1. Na2LiRh3O6 (C2/m): LDA NaRhO2–LiRhO2 mixing energy (R-3m endmembers as reference) 14.41 meV atom⁻¹